Formula  Space group  System  Method  Remark  Result
tetragonal Ga2TiHf  P4/mmm, no. 123  hafnium-site tungsten, 1/8 substitution  HSE  -  density of states within about 0.4 eV of the Fermi energy 0.440 states/eV per atom
Ba3Mg4La  P4/mmm  (110) surface, 11.7 Å film  r2SCAN+D3(BJ)-ATM  doubtful: it includes the strain energy of another functional's geometry  specific surface energy 0.58 J/m²
tetragonal GaNiFe2  I4/mmm, no. 139  -  DFT-LDA  -  theoretical VBM–CBM gap 0.00 eV
Ni6Co4CuAl  Imm2  -  r²SCAN  -  density of states within about 0.4 eV of the Fermi energy 0.791 states/eV per atom; spin polarization near the Fermi level -61.57 %; maximum atom-resolved spin moment 1.955 Bohr magnetons
ZrTi2Se6  -  sheet  r2SCAN+D3(BJ)  -  theoretical occupied-unoccupied gap 0.132 eV
tetragonal Al2Mn2LaC  P4/mmm, no. 123  neutral antisite carbon on the aluminum sublattice, supercell size: 24 atoms  PBEsol+DMFT  -  maximum dynamically screened moment of a d shell in the paramagnetic state 0.944 Bohr magnetons; maximum equal-time d-shell moment 2.137 Bohr magnetons
rhombohedral Ac2GeI2  R-3m, no. 166  germanium-site arsenic, 1/7 substitution  MACE-MPA-0 (machine-learned potential)  doubtful: it includes the strain energy of another functional's geometry  energy of substitution -1.74 eV
tetragonal MgCaF4  P4/mmm, no. 123  -  PET-OMAD-S (machine-learned potential)  -  cell volume per atom 11.6 A^3/atom
monoclinic NbHfLaN3  P21/m, no. 11  neutral lanthanum vacancy, supercell size: 24 atoms  r2SCAN+SOC  -  density of states within about 0.4 eV of the Fermi energy 0.363 states/eV per atom
rhombohedral AlGa7As7Sb  R3m, no. 160  neutral native aluminum interstitial, supercell size: 48 atoms  r²SCAN  -  max. displacement of host atoms 2.567 Å
In7AlP8  Fmm2  -  AM05  -  theoretical widest DOS gap near the Fermi level E_F 0.991 eV; theoretical occupied-unoccupied gap 0.991 eV
monoclinic Pd5Ge  C2/m, no. 12  -  r²SCAN  -  cell parameter a 5.535 Å; b 7.718 Å; unit-cell edge length c 8.477 Å; crystallographic density D_x 11.20 g/cm3; average nearest-neighbor distance 2.502 Å; angle β between the conventional lattice vectors a and c 98.04 degrees
rhombohedral Zn2Cd2Se3Te  R3m, no. 160  cadmium-site copper (site 1 of 2), 1/8 substitution  r²SCAN  doubtful: the moment doesn't fit the electron count, so bands are partly filled on this k-mesh  net spin magnetization integrated over the cell 0.556 Bohr magnetons; maximum atom-resolved spin moment 0.229 Bohr magnetons
(010) monoclinic Co2La3Ge4 surface  C2/m, no. 12  t_film = 4.2 Å  HISS  -  theoretical VBM–CBM gap 0.00 eV
(010) orthorhombic ZnBeTe2 surface  Pna21, no. 33  t_film = 12.4 Å  r²SCAN  -  electron affinity χ 3.08 eV
(010) orthorhombic W2TaTi surface  Imm2, no. 44  t_film = 4.5 Å  PBEsol+DMFT  -  maximum dynamically screened moment of a d shell in the paramagnetic state 0.188 Bohr magnetons; maximum equal-time d-shell moment 1.606 Bohr magnetons; ratio of the quasiparticle effective mass to the band mass 1.070
monoclinic CaSb2O4  C2/m, no. 12  two-dimensional (2D) nanosheet, 2 monolayers  rVV10  -  theoretical lowest direct bandgap 2.815 eV
orthorhombic Pt2CaSrSiGe5  Amm2, no. 38  -  GGA-PBEsol  -  density of states within about 0.4 eV of the Fermi energy 0.319 states/eV per atom; alloy formation enthalpy from the Amm2 parent compounds Sr2Pt2SiGe5 and Ca2Pt2SiGe5 0.539 meV/atom
ZrPd2Si2  I4/mmm  neutral N interstitial, 25-atom cell, from the pure elements  AM05  doubtful: it includes the strain energy of another functional's geometry  formation energy 0.45 eV
orthorhombic MoZrGe  Pnma, no. 62  -  HSE12s  -  theoretical VBM–CBM gap 0.00 eV
YCu4Ga  Cmmm  In substituting for Ga, 1 in 6  HSEsol  -  density of states within about 0.4 eV of the Fermi energy 0.366 states/eV per atom
monoclinic GaAlAg2Te4  P21, no. 4  -  PET-OMat-S (machine-learned potential)  -  formation energy per atom -0.28 eV/atom
(001) cubic PtSbSe surface  P213, no. 198  t_film = 6.3 Å  HSE  doubtful: it includes the strain energy of another functional's geometry  specific surface energy 0.48 J/m²
(110) tetragonal Al3CuAg3 surface  I4mm, no. 107  t_film = 8.4 Å  GGA-PBEsol  -  specific surface energy 1.04 J/m²
orthorhombic Pt5Ta3  Cmmm, no. 65  -  HSE  -  cell volume per atom 15.9 A^3/atom
(100) monoclinic Al9Nb2Ta surface  C2/m, no. 12  t_film = 12.8 Å  GGA-PBEsol  -  specific surface energy 2.43 J/m²
tetragonal In2BaTe4  P4/nbm, no. 125  -  GGA-PBEsol  -  theoretical lowest direct bandgap 0.721 eV
tetragonal AlZn7Ba2  P-4m2, no. 115  -  HSE  -  density of states within about 0.4 eV of the Fermi energy 0.545 states/eV per atom
(100) tetragonal Rh2TbGe2 surface  I4/mmm, no. 139  t_film = 8.2 Å  LDA+U  -  theoretical VBM–CBM gap 0.00 eV
orthorhombic GaTi4N2  Cmcm, no. 63  gallium-site cadmium, 1/6 substitution  r²SCAN  -  energy of substitution 1.81 eV
monoclinic Bi2Sc3Se  C2/m, no. 12  bismuth-site molybdenum (site 2 of 3), 1/12 substitution  DFT-LDA  doubtful: it includes the strain energy of another functional's geometry  energy of substitution 3.09 eV
trigonal In3AuCo  P3m1, no. 156  -  GGA-PBEsol  -  cell volume per atom 19.2 A^3/atom